AlFeMgO4 (No. 74); optPBE-vdW (remark: not the ground state); magnetic moment: 0.71 μB/atom [experimental value: AlFeMgO4 (spinel, Fd-3m): saturation moment per atom 0.043 μB]
Ni5Fe (No. 123), (110) slab, d_slab = 5.2 Å; DFT-LDA; magnetic moment: 1.04 μB/atom